DFT results

formula & symmetry & functional & formation enthalpy [eV atom⁻¹] \\
\hline
spinel Mg2GeO4 & - & hybrid DFT (HSE06) & -2.4 \\
Rb2Sc4O7 & P-31m & DFT (r2SCAN) & -3.3 \\
Sc3WO7 & C2221 & r2SCAN+U & -3.3 \\
Hf3Ni4Ge4 & Immm & DFT (r2SCAN) & -0.7 \\